With r²SCAN+U+rVV10, we obtain for Cr3In2F8 in P-1 a 11 component of the elastic stiffness tensor in Voigt notation of 49.7 GPa, a 12 component of the elastic stiffness tensor in Voigt notation of 14.0 GPa, a 13 component of the elastic stiffness tensor in Voigt notation of 8.8 GPa, a 22 component of the elastic stiffness tensor in Voigt notation of 27.4 GPa, a 23 component of the elastic stiffness tensor in Voigt notation of 9.9 GPa and a 33 component of the elastic stiffness tensor in Voigt notation of 22.1 GPa.
With r²SCAN+U, we obtain for RhCoY2O6 in P2_1/c a 11 component of the elastic stiffness tensor in Voigt notation of 296 GPa, a 12 component of the elastic stiffness tensor in Voigt notation of 194 GPa, a 13 component of the elastic stiffness tensor in Voigt notation of 125 GPa, a 22 component of the elastic stiffness tensor in Voigt notation of 355 GPa, a 23 component of the elastic stiffness tensor in Voigt notation of 145 GPa and a 33 component of the elastic stiffness tensor in Voigt notation of 371 GPa.
Calculations on ZnPt3Si5 in C2/c with r2SCAN yield a 44 component of the elastic stiffness tensor in Voigt notation of 41.9 GPa, a 55 component of the elastic stiffness tensor in Voigt notation of 24.5 GPa, a 66 component of the elastic stiffness tensor in Voigt notation of 42.8 GPa, a 15 component of the elastic stiffness tensor in Voigt notation of 12.4 GPa, a 25 component of the elastic stiffness tensor in Voigt notation of -2.4 GPa and a 35 component of the elastic stiffness tensor in Voigt notation of -11.2 GPa.
Calculations on Sn3CaBa3 in Cmcm with r2SCAN yield a 11 component of the elastic stiffness tensor in Voigt notation of 63.4 GPa, a 12 component of the elastic stiffness tensor in Voigt notation of 21.5 GPa, a 13 component of the elastic stiffness tensor in Voigt notation of 15.9 GPa, a 22 component of the elastic stiffness tensor in Voigt notation of 41.7 GPa, a 23 component of the elastic stiffness tensor in Voigt notation of 15.9 GPa and a 33 component of the elastic stiffness tensor in Voigt notation of 55.9 GPa.
Calculations on AlMgLa in Imma with r2SCAN yield a 44 component of the elastic stiffness tensor in Voigt notation of 31.5 GPa, a 55 component of the elastic stiffness tensor in Voigt notation of 36.2 GPa and a 66 component of the elastic stiffness tensor in Voigt notation of 32.8 GPa.
Calculations on AgBiS2 in R-3m with r²SCAN+rVV10 (remark: elastically unstable) yield a 11 component of the elastic stiffness tensor in Voigt notation of 57.7 GPa, a 12 component of the elastic stiffness tensor in Voigt notation of 29.8 GPa, a 13 component of the elastic stiffness tensor in Voigt notation of 49.3 GPa, a 33 component of the elastic stiffness tensor in Voigt notation of 158 GPa, a 44 component of the elastic stiffness tensor in Voigt notation of -2.1 GPa and a 14 component of the elastic stiffness tensor in Voigt notation of 2.5 GPa.
Calculations on C15H12BrFN2O4 in P1 with r²SCAN+rVV10 yield a 24 component of the elastic stiffness tensor in Voigt notation of 0.9 GPa, a 25 component of the elastic stiffness tensor in Voigt notation of -0.1 GPa, a 26 component of the elastic stiffness tensor in Voigt notation of -0.6 GPa, a 34 component of the elastic stiffness tensor in Voigt notation of 0.2 GPa, a 35 component of the elastic stiffness tensor in Voigt notation of 4.1 GPa and a 36 component of the elastic stiffness tensor in Voigt notation of 2.6 GPa.
Calculations on FeV2P3O12 in P-1 with r²SCAN+U yield a 11 component of the elastic stiffness tensor in Voigt notation of 200 GPa, a 12 component of the elastic stiffness tensor in Voigt notation of 125 GPa, a 13 component of the elastic stiffness tensor in Voigt notation of 105 GPa, a 22 component of the elastic stiffness tensor in Voigt notation of 207 GPa, a 23 component of the elastic stiffness tensor in Voigt notation of 112 GPa and a 33 component of the elastic stiffness tensor in Voigt notation of 234 GPa.
With r2SCAN, we obtain for Nb2V2W in Cmcm a 11 component of the elastic stiffness tensor in Voigt notation of 287 GPa, a 12 component of the elastic stiffness tensor in Voigt notation of 128 GPa, a 13 component of the elastic stiffness tensor in Voigt notation of 128 GPa, a 22 component of the elastic stiffness tensor in Voigt notation of 223 GPa, a 23 component of the elastic stiffness tensor in Voigt notation of 159 GPa and a 33 component of the elastic stiffness tensor in Voigt notation of 311 GPa.
Calculations on L12 Zn3Nb with r2SCAN yield a 11 component of the elastic stiffness tensor in Voigt notation of 216 GPa, a 12 component of the elastic stiffness tensor in Voigt notation of 96.9 GPa and a 44 component of the elastic stiffness tensor in Voigt notation of 99.1 GPa.
Calculations on C10H8CdClN3O2 in P-1 with r²SCAN+rVV10 yield a 45 component of the elastic stiffness tensor in Voigt notation of 2.6 GPa, a 46 component of the elastic stiffness tensor in Voigt notation of -0.9 GPa and a 56 component of the elastic stiffness tensor in Voigt notation of -1.2 GPa.
Calculations on AlAg3F6 in P2_1/c with r2SCAN yield a 44 component of the elastic stiffness tensor in Voigt notation of 11.7 GPa, a 55 component of the elastic stiffness tensor in Voigt notation of 12.2 GPa, a 66 component of the elastic stiffness tensor in Voigt notation of 7.9 GPa, a 15 component of the elastic stiffness tensor in Voigt notation of 5.0 GPa, a 25 component of the elastic stiffness tensor in Voigt notation of 6.2 GPa and a 35 component of the elastic stiffness tensor in Voigt notation of 15.3 GPa.
Calculations on CeLi2K2Se4 in C2/m with r²SCAN+rVV10 yield a 46 component of the elastic stiffness tensor in Voigt notation of 1.6 GPa.
With r2SCAN, we obtain for Y7Te in Cmcm a 44 component of the elastic stiffness tensor in Voigt notation of 28.5 GPa, a 55 component of the elastic stiffness tensor in Voigt notation of 38.2 GPa and a 66 component of the elastic stiffness tensor in Voigt notation of 31.1 GPa.
With r2SCAN, we obtain for SrYNi2Ge4 in Amm2 a 11 component of the elastic stiffness tensor in Voigt notation of 165 GPa, a 12 component of the elastic stiffness tensor in Voigt notation of 46.3 GPa, a 13 component of the elastic stiffness tensor in Voigt notation of 81.9 GPa, a 22 component of the elastic stiffness tensor in Voigt notation of 137 GPa, a 23 component of the elastic stiffness tensor in Voigt notation of 62.4 GPa and a 33 component of the elastic stiffness tensor in Voigt notation of 156 GPa.
Calculations on Fe3Na7O8 in P-1 with r²SCAN+U yield a 44 component of the elastic stiffness tensor in Voigt notation of 24.4 GPa, a 55 component of the elastic stiffness tensor in Voigt notation of 27.6 GPa, a 66 component of the elastic stiffness tensor in Voigt notation of 32.2 GPa, a 14 component of the elastic stiffness tensor in Voigt notation of 2.8 GPa, a 15 component of the elastic stiffness tensor in Voigt notation of 2.1 GPa and a 16 component of the elastic stiffness tensor in Voigt notation of 6.5 GPa.
With r²SCAN+rVV10, we obtain for CuSrSbTe3 in P2_1/m a 46 component of the elastic stiffness tensor in Voigt notation of 1.4 GPa.
Calculations on Ru2WV3 in Cmmm with r2SCAN yield a 11 component of the elastic stiffness tensor in Voigt notation of 424 GPa, a 12 component of the elastic stiffness tensor in Voigt notation of 213 GPa, a 13 component of the elastic stiffness tensor in Voigt notation of 171 GPa, a 22 component of the elastic stiffness tensor in Voigt notation of 426 GPa, a 23 component of the elastic stiffness tensor in Voigt notation of 170 GPa and a 33 component of the elastic stiffness tensor in Voigt notation of 462 GPa.
With r²SCAN+rVV10, we obtain for HfGeTe3 in Pnma a 44 component of the elastic stiffness tensor in Voigt notation of 12.2 GPa, a 55 component of the elastic stiffness tensor in Voigt notation of 11.7 GPa and a 66 component of the elastic stiffness tensor in Voigt notation of 25.4 GPa.
With r²SCAN+rVV10, we obtain for NaH2AsO4·H2O in P21/m a 11 component of the elastic stiffness tensor in Voigt notation of 39.2 GPa, a 12 component of the elastic stiffness tensor in Voigt notation of 25.5 GPa, a 13 component of the elastic stiffness tensor in Voigt notation of 28.3 GPa, a 22 component of the elastic stiffness tensor in Voigt notation of 79.1 GPa, a 23 component of the elastic stiffness tensor in Voigt notation of 26.8 GPa and a 33 component of the elastic stiffness tensor in Voigt notation of 78.7 GPa.
With r²SCAN+rVV10, we obtain for Ba4RhSe in C2/m a 11 component of the elastic stiffness tensor in Voigt notation of 13.6 GPa, a 12 component of the elastic stiffness tensor in Voigt notation of 6.1 GPa, a 13 component of the elastic stiffness tensor in Voigt notation of 7.9 GPa, a 22 component of the elastic stiffness tensor in Voigt notation of 29.9 GPa, a 23 component of the elastic stiffness tensor in Voigt notation of 12.4 GPa and a 33 component of the elastic stiffness tensor in Voigt notation of 34.5 GPa.
With r2SCAN, we obtain for Al7PdSr2 in P-4m2 a 11 component of the elastic stiffness tensor in Voigt notation of 103 GPa, a 12 component of the elastic stiffness tensor in Voigt notation of 33.4 GPa, a 13 component of the elastic stiffness tensor in Voigt notation of 49.2 GPa, a 33 component of the elastic stiffness tensor in Voigt notation of 113 GPa, a 44 component of the elastic stiffness tensor in Voigt notation of 30.3 GPa and a 66 component of the elastic stiffness tensor in Voigt notation of 34.3 GPa.
Calculations on IrAuSe4 in P2/m with r2SCAN yield a 44 component of the elastic stiffness tensor in Voigt notation of 44.2 GPa, a 55 component of the elastic stiffness tensor in Voigt notation of 26.1 GPa, a 66 component of the elastic stiffness tensor in Voigt notation of 46.4 GPa, a 15 component of the elastic stiffness tensor in Voigt notation of 2.4 GPa, a 25 component of the elastic stiffness tensor in Voigt notation of -16.9 GPa and a 35 component of the elastic stiffness tensor in Voigt notation of -9.3 GPa.
Calculations on Ti4AlC2S in P-6m2 with r2SCAN yield a 11 component of the elastic stiffness tensor in Voigt notation of 343 GPa, a 12 component of the elastic stiffness tensor in Voigt notation of 72.2 GPa, a 13 component of the elastic stiffness tensor in Voigt notation of 77.5 GPa, a 33 component of the elastic stiffness tensor in Voigt notation of 317 GPa and a 44 component of the elastic stiffness tensor in Voigt notation of 136 GPa.